Computed values

[DFT-r2SCAN] yttrium scandium gallium nitride YSc2Ga3N6 (No. 12), Vac_Ga^0 (site 1 of 2), 36-atom supercell: mean outward shift of the defect site's first shell of neighbours = 0.147 Å, largest shift of a host atom = 0.237 Å
[DFT-r2SCAN] Y-Ir-Pd compound Y3Ir2Pd (No. 65), Vac_Ir^0, 24-atom supercell: mean outward shift of the defect site's first shell of neighbours = 0.003 Å, largest shift of a host atom = 0.036 Å
[DFT-r2SCAN] strontium lanthanum manganese oxide Sr2LaMn2O7 (No. 107), Vac_La^0, 48-atom supercell: mean outward shift of the defect site's first shell of neighbours = 0.162 Å, largest shift of a host atom = 0.261 Å
[DFT-r2SCAN] Cs-Rb-Hg-Sn compound CsRbHgSn (No. 38), Cs_Rb^0, 32-atom supercell: mean outward shift of the defect site's first shell of neighbours = 0.024 Å, largest shift of a host atom = 0.149 Å
[DFT-r2SCAN] cadmium tin selenide Cd5Sn3Se8 (No. 166), Vac_Cd^0 (site 2 of 3), 32-atom supercell: mean outward shift of the defect site's first shell of neighbours = 0.078 Å, largest shift of a host atom = 0.100 Å
[DFT-r2SCAN] MgTiCu4In2 (P4/mmm), neutral Cu vacancy, 32-atom cell (remark: doubtful: the result may have an error that comes from the set-up or the analysis): mean outward shift of the defect site's first shell of neighbours = -0.027 Å
[DFT-r2SCAN] ScAg2In (Fm-3m), neutral In-on-Ag antisite, 64-atom cell: mean outward shift of the defect site's first shell of neighbours = 0.061 Å, largest shift of a host atom = 0.080 Å
[DFT-r2SCAN] Mg3CdZn4S8 (P3m1), neutral Mg vacancy (site 2 of 3), 64-atom cell: mean outward shift of the defect site's first shell of neighbours = 0.077 Å, largest shift of a host atom = 0.129 Å